Calculated properties

Task: estimate the r2SCAN+rVV10 result for a surface Ir atom (bonded to 9 Ir, and to Ta of the adsorbate; 0.1 Å above the adsorbate-free surface's top heavy atom) beside intact adsorbed Ta(NtBu)(NEt2)3 on pristine Ir(111) (adsorbed at an areal density of 0.63/nm²).
Answer: shortest Ir-Ir bond distance 2.68 angstrom, longest Ir–Ir bond 2.87 angstrom and Ir(surface)-Ta(adsorbate) bond distance 2.54 angstrom